{"formula": "Np2SnF11", "sg": "Ibam", "xc": "r2SCAN+U", "magnetic moment per atom [μB per atom]": 0.5}
{"formula": "Bi2Y5", "sg": "C2/c", "xc": "r2SCAN+rVV10", "magnetic moment per atom [μB per atom]": 0.4}